{"formula": "ScTiAuGa", "sg": "P4mm", "case": "at the lattice parameters of ScTiIrGa", "xc": "r²SCAN", "phonon-limited basal-plane resistivity at 300 K [micro-ohm cm]": 36.65, "c-axis resistivity due to electron-phonon scattering at 300 K [micro-ohm cm]": 55.97, "dimensionless electron–phonon coupling λel-ph": 0.473, "electron MFP at 300 K [nm]": 3.390}
{"formula": "PtPd", "sg": "I4₁/amd", "xc": "GGA-PBEsol", "phonon-limited basal-plane resistivity at 300 K [micro-ohm cm]": 11.36, "c-axis resistivity due to electron-phonon scattering at 300 K [micro-ohm cm]": 16.24, "dimensionless electron–phonon coupling λel-ph": 0.434, "electron MFP at 300 K [nm]": 5.098}
{"formula": "Ba₂P", "sg": "I4₁/amd", "xc": "r²SCAN", "remark": "doubtful", "phonon-limited basal-plane resistivity at 300 K [micro-ohm cm]": 90.24, "c-axis resistivity due to electron-phonon scattering at 300 K [micro-ohm cm]": 126.3, "dimensionless electron–phonon coupling λel-ph": 0.306, "electron MFP at 300 K [nm]": 4.497}
{"formula": "MgAu₆In", "sg": "P6̄m2", "xc": "r²SCAN", "phonon-limited basal-plane resistivity at 300 K [micro-ohm cm]": 12.51, "c-axis resistivity due to electron-phonon scattering at 300 K [micro-ohm cm]": 8.744, "dimensionless electron–phonon coupling λel-ph": 0.468, "electron MFP at 300 K [nm]": 10.67}